{"compound": "hexagonal Ca₃NiGa₃Si₂", "space_group": "P-62m", "method": "r2SCAN", "average QTAIM charge of Ca [e]": 1.32, "average QTAIM charge of Ni [e]": -0.74, "average QTAIM charge of Ga [e]": -0.21, "average QTAIM charge of Si [e]": -1.29}
{"compound": "Cu12Al3Ge", "space_group": "P4/mmm", "method": "r2SCAN", "interband part of Im ε(ω) at a photon energy of 0.5 eV": 68, "interband part of Im ε(ω) at a photon energy of 0.75 eV": 24, "interband part of Im ε(ω) at a photon energy of 1 eV": 13, "interband part of Im ε(ω) at a photon energy of 1.25 eV": 8.2, "interband part of Im ε(ω) at a photon energy of 1.5 eV": 7.3, "interband part of Im ε(ω) at a photon energy of 2 eV": 5.0}
{"compound": "rock-salt TbTe", "method": "r²SCAN+rVV10", "DOS at EF [per eV per atom]": 0.53}
{"compound": "hexagonal MnFeAs", "space_group": "P-62m", "method": "r2SCAN", "Mn 3d contribution to N(EF) in states per eV per Mn atom": 0.25, "Fe 3d contribution to N(EF) in states per eV per Fe atom": 0.67, "As 4s contribution to N(EF) in states per eV per As atom": 0.022, "As 4p contribution to N(EF) in states per eV per As atom": 0.17}
{"compound": "tetragonal ErCo₂Ge₂", "space_group": "I4/mmm", "method": "r2SCAN", "V/N [A^3/atom]": 15}
{"compound": "tetragonal ordered LaOI₀.₂₅Cl₀.₇₅", "space_group": "P4mm", "method": "r²SCAN+rVV10", "I 5p orbital occupancy per atom": 5.3, "DOS-weighted average of E − E_VBM over occupied I 5p states [eV]": -1.14, "Cl 3p orbital occupancy per atom": 5.4, "DOS-weighted average of E − E_VBM over occupied Cl 3p states [eV]": -2.30}
{"compound": "monoclinic Zr₃Ru₂Ga₄", "space_group": "C2/m", "method": "r2SCAN", "lightness in the CIE L*a*b* color space": 77, "CIE 1976 a* coordinate": 1, "yellowness (b*)": 3, "colour coordinate C* (CIELAB)": 3}
{"compound": "tetragonal La₂HfPt₃Ge₄", "space_group": "P-4m2", "method": "r2SCAN", "product of resistivity and electron mean free path along the least favourable axis [×10⁻¹⁶ Ω m²]": 113}
{"compound": "tetragonal Ti₂Ni₉Ru", "space_group": "P4/mmm", "method": "r2SCAN", "largest sphere-integrated spin magnetic moment [Bohr magnetons]": 1.80}
{"compound": "orthorhombic LaPSe", "space_group": "Pnma", "method": "r²SCAN+rVV10", "C11 [GPa]": 141, "C12 [GPa]": 20.3, "C13 [GPa]": 44.9, "C22 [GPa]": 164, "C23 [GPa]": 37.2, "C33 [GPa]": 111}
{"compound": "orthorhombic VOF", "space_group": "Ama2", "method": "HSE06", "computed electronic band gap [eV]": 2.1}
{"compound": "monoclinic Au₇Sb", "space_group": "C2/m", "method": "r2SCAN", "average QTAIM atomic volume of Au [Å³]": 18.4, "average QTAIM atomic volume of Sb [Å³]": 19.1}